Simulation summary

## HBr adsorbed on Si(100)-(2×1), with one Cl on each dimer atom, coverage 0.85 per nm², intact
r2SCAN+rVV10 results
d$_{min}$(H_ads···Cl_surf), nonbonded: 2.97 Å
largest Δr(Br–H) upon adsorption: 0.002 Å